* Sr4Se3 (R-3m): optPBE-vdW atomic volume 35 Å3/atom